Calculated properties

| Formula | Case | Theory | Remark | ¹⁷O quadrupole coupling C_Q (eQV_zz/h) [MHz] | EFG asymmetry parameter η |
|---|---|---|---|---|---|
| amorphous InGaZnO4 | O atom (bonded to 3 In and 1 Ga; 3.11 Å from the defect) at an O vacancy (charge +2; the missing O was bonded to 2 In and 2 Zn; nearest metals Zn at 2.1 Å, In at 2.3 Å, In at 2.4 Å, Zn at 2.6 Å and Ga at 3.2 Å) | r2SCAN meta-GGA | such values missed their lab check; a learned potential made the glass | 2.22 | 0.61 |